Crystal; Case; Functional; Energy of substitution [eV]
chalcopyrite copper gallium selenide; substitutional mercury impurity at the gallium site, 1 in 8; r²SCAN+D3(BJ)-ATM; 1.50